Calculated properties

EuZn2As2 (space group P-3m1) by DFT (r2SCAN) -> pressure shift rate of the highest-frequency vibrational mode 5.5 cm-1/GPa, mode Grüneisen parameter γ of the highest optical phonon 1.76, minimum phonon Gruneisen parameter with a low-frequency cutoff of 50 cm-1 0.9, bulk modulus of elasticity 63 GPa
YNiGe3 (space group Cmmm) by DFT (r2SCAN) -> pressure shift rate of the highest-frequency vibrational mode 4.8 cm-1/GPa, mode Grüneisen parameter γ of the highest optical phonon 1.64, minimum phonon Gruneisen parameter with a low-frequency cutoff of 50 cm-1 0.9, bulk modulus of elasticity 105 GPa
ordered In0.25Al0.75Sb (space group P-43m) by r2SCAN+rVV10 -> pressure shift rate of the highest-frequency vibrational mode 6.6 cm-1/GPa, mode Grüneisen parameter γ of the highest optical phonon 1.09, minimum phonon Gruneisen parameter with a low-frequency cutoff of 50 cm-1 -2.3, bulk modulus of elasticity 54 GPa
NiSnO3 (space group R3c) by r2SCAN+U -> pressure shift rate of the highest-frequency vibrational mode 4.5 cm-1/GPa, mode Grüneisen parameter γ of the highest optical phonon 1.28, minimum phonon Gruneisen parameter with a low-frequency cutoff of 50 cm-1 0.64, bulk modulus of elasticity 194 GPa
Ba4BiO6 (space group R-3c) by DFT (r2SCAN) -> pressure shift rate of the highest-frequency vibrational mode 5.9 cm-1/GPa, mode Grüneisen parameter γ of the highest optical phonon 0.98, minimum phonon Gruneisen parameter with a low-frequency cutoff of 50 cm-1 0.89, bulk modulus of elasticity 76 GPa
clinoenstatite (MgSiO3) by DFT (r2SCAN) -> pressure shift rate of the highest-frequency vibrational mode 6.2 cm-1/GPa, mode Grüneisen parameter γ of the highest optical phonon 0.61, bulk modulus of elasticity 113 GPa [measured: bulk modulus 111 GPa (clinoenstatite, 300 K)]
BaNd2FeS5 (space group I4/mcm) by DFT (r2SCAN) -> pressure shift rate of the highest-frequency vibrational mode 15.6 cm-1/GPa, mode Grüneisen parameter γ of the highest optical phonon 2.39, minimum phonon Gruneisen parameter with a low-frequency cutoff of 50 cm-1 0.7, bulk modulus of elasticity 67 GPa
Ti3SiC2 MAX phase by DFT (r2SCAN) -> pressure shift rate of the highest-frequency vibrational mode 3.6 cm-1/GPa, mode Grüneisen parameter γ of the highest optical phonon 1.03, minimum phonon Gruneisen parameter with a low-frequency cutoff of 50 cm-1 0.95, bulk modulus of elasticity 193 GPa [measured: bulk modulus 185.6 GPa (polycrystal, 298 K, resonant ultrasound spectroscopy)]
Y3InO (space group Pm-3m) by DFT (r2SCAN) -> pressure shift rate of the highest-frequency vibrational mode 10.1 cm-1/GPa, mode Grüneisen parameter γ of the highest optical phonon 2.28, minimum phonon Gruneisen parameter with a low-frequency cutoff of 50 cm-1 0.9, bulk modulus of elasticity 87 GPa
Mg2Ir5ZnB2 (space group P4/mbm) by DFT (r2SCAN) -> pressure shift rate of the highest-frequency vibrational mode 4.5 cm-1/GPa, mode Grüneisen parameter γ of the highest optical phonon 1.77, minimum phonon Gruneisen parameter with a low-frequency cutoff of 50 cm-1 1.1, bulk modulus of elasticity 227 GPa
Al2Te5 (space group C2/m) by r2SCAN+rVV10 -> pressure shift rate of the highest-frequency vibrational mode 2.1 cm-1/GPa, mode Grüneisen parameter γ of the highest optical phonon 0.10, minimum phonon Gruneisen parameter with a low-frequency cutoff of 50 cm-1 -0.2, bulk modulus of elasticity 18 GPa
CuInSeS (space group I212121) by DFT (r2SCAN) -> pressure shift rate of the highest-frequency vibrational mode 6.6 cm-1/GPa, mode Grüneisen parameter γ of the highest optical phonon 1.47, minimum phonon Gruneisen parameter with a low-frequency cutoff of 50 cm-1 -1.3, bulk modulus of elasticity 67 GPa
Bi2(SeO3)2(SeO4) (space group C2/c) by DFT (r2SCAN) -> pressure shift rate of the highest-frequency vibrational mode 7.0 cm-1/GPa, mode Grüneisen parameter γ of the highest optical phonon 0.27, minimum phonon Gruneisen parameter with a low-frequency cutoff of 50 cm-1 -2.7, bulk modulus of elasticity 34 GPa
ordered Ga0.5Al0.5Sb (space group P-4m2) by r2SCAN+rVV10 -> pressure shift rate of the highest-frequency vibrational mode 6.3 cm-1/GPa, mode Grüneisen parameter γ of the highest optical phonon 1.08, minimum phonon Gruneisen parameter with a low-frequency cutoff of 50 cm-1 -1.9, bulk modulus of elasticity 57 GPa
Mg6Ni16As7 (space group Fm-3m) by DFT (r2SCAN) -> pressure shift rate of the highest-frequency vibrational mode 4.7 cm-1/GPa, mode Grüneisen parameter γ of the highest optical phonon 2.30, minimum phonon Gruneisen parameter with a low-frequency cutoff of 50 cm-1 1.33, bulk modulus of elasticity 150 GPa
Mn2CoAl (space group F-43m) by DFT (r2SCAN) -> pressure shift rate of the highest-frequency vibrational mode 4.5 cm-1/GPa, mode Grüneisen parameter γ of the highest optical phonon 1.34, minimum phonon Gruneisen parameter with a low-frequency cutoff of 50 cm-1 1.34, bulk modulus of elasticity 104 GPa